Simulation summary

PtPdGeSi (Pm), +3% biaxial strain in the (010) plane, other dimensions held by GGA-PBEsol => mean distance to the nearest neighbour 2.488 Å, shortest distance from Pd to its first shell of neighbours 2.470 Å, longest distance from Pd to its first shell of neighbours 3.138 Å
In2GaP2As (Imm2), +1.5% biaxial strain in the (001) plane, other dimensions held by GGA-PBE => mean distance to the nearest neighbour 2.543 Å, shortest distance from In to its first shell of neighbours 2.593 Å, longest distance from In to its first shell of neighbours 2.663 Å
zincblende TaN by DFT-LDA (remark: doubtful) => mean distance to the nearest neighbour 2.023 Å
HfMoS4, sheet by GGA-PBE => mean distance to the nearest neighbour 2.458 Å, height between the outermost atoms 3.164 Å, lattice constant a 3.328 Å, lattice constant b 5.894 Å, mean distance from the Hf site to its 6 nearest neighbours 2.542 Å
ScGaO3 (C2/m), on the lattice of LuGaO3 by GGA-PBEsol => mean distance to the nearest neighbour 1.934 Å, mean distance from the Sc site to its 6 nearest neighbours 2.179 Å
SnS2, 2D sheet, +1.5% biaxial strain in its plane by GGA-PBEsol => mean distance to the nearest neighbour 2.584 Å, height between the outermost atoms 2.910 Å, shortest distance from Sn to its first shell of neighbours 2.584 Å, longest distance from Sn to its first shell of neighbours 2.584 Å
Ta4SeTe, 2D sheet, +1.5% uniaxial strain in its plane, at right angles to a shortest lattice vector by GGA-PBE => mean distance to the nearest neighbour 2.823 Å, height between the outermost atoms 7.510 Å, shortest distance from Se to its first shell of neighbours 2.722 Å, longest distance from Se to its first shell of neighbours 2.840 Å, transverse strain in the plane -0.527 %
MnPSe3 (R-3), +1.5% shear strain between [11-20] and [1-100] by rev-vdW-DF2 => mean distance to the nearest neighbour 2.316 Å, shortest distance from P to its first shell of neighbours 2.223 Å, longest distance from P to its first shell of neighbours 2.236 Å